DFT results

compound, system, method, remark, result
H/Si(100)-(2×1) (1 H per dimer atom) + HCl (3.4 nm⁻²), "recoil ejection of Cl from the surface, PKA: outermost Cl with 1 Cl–Si bond to the surface, E_PKA = 4.685 eV, direction: outward normal, cell: 1.18 nm², temperature: 0 K, one trajectory", r²SCAN molecular dynamics, -, restoring force on the chlorine atom at t = 10.31 fs 2.06 eV/Å; restoring force on the chlorine atom at t = 22.53 fs 2.52 eV/Å; restoring force on the chlorine atom at t = 37.93 fs 2.62 eV/Å; restoring force on the chlorine atom at t = 59.93 fs 2.77 eV/Å; restoring force on the chlorine atom at t = 136.93 fs 1.52 eV/Å
pristine W(110) after an uptake of 3.5 Cl atoms nm⁻², "recoil ejection of Cl from the surface, 4.479 eV primary knock-on atom Cl in the topmost position, 3 Cl–W bonds to the slab, directed along the normal toward vacuum, 0.85 nm² cell, 0 K, one simulation", r²SCAN molecular dynamics, -, restoring force on the chlorine atom at t = 10.5 fs 1.94 eV/Å; restoring force on the chlorine atom at t = 23.09 fs 1.91 eV/Å; restoring force on the chlorine atom at t = 38.09 fs 1.44 eV/Å; restoring force on the chlorine atom at t = 53.08 fs 1.04 eV/Å; restoring force on the chlorine atom at t = 74.73 fs 0.59 eV/Å; restoring force on the chlorine atom at t = 100.21 fs 0.39 eV/Å
"hydroxylated monoclinic HfO2(-111), with 2.3 terminal OH and 2.3 bridging OH per nm², then modified (OH replaced by Cl: 3.1 per nm²)", "recoil ejection of Cl from the surface, Cl atom 0.28 Å below the topmost atom, with 2 Cl-Hf bonds to the surface, 6.889 eV recoil along the outward surface normal, 1.31 nm² cell, 0 K, single trajectory", r²SCAN molecular dynamics, the fragment may still share charge with the slab where its flight was stopped, restoring force on the chlorine atom at t = 8.75 fs 2.16 eV/Å; restoring force on the chlorine atom at t = 17.75 fs 2.25 eV/Å; restoring force on the chlorine atom at t = 28.25 fs 1.79 eV/Å; restoring force on the chlorine atom at t = 38.75 fs 1.37 eV/Å; restoring force on the chlorine atom at t = 52.25 fs 0.99 eV/Å; restoring force on the chlorine atom at t = 65.75 fs 0.71 eV/Å